DFT results

compound & system & method & remark & ¹⁷O quadrupolar coupling constant C_Q [MHz] & η (EFG) \\
\hline
low-density amorphous InGaZnO$_4$ (4.75 g/cm³) & O atom (bonded to 1 In and 3 Zn; 3.38 Å from the defect) at interstitial H (charge +1; as a hydroxyl; nearest metals In at 2.6 Å, In at 2.7 Å, Zn at 3.0 Å, Zn at 3.6 Å and Zn at 3.8 Å) & r²SCAN & such values missed their lab check; a learned potential made the glass & -3.39 & 0.86 \\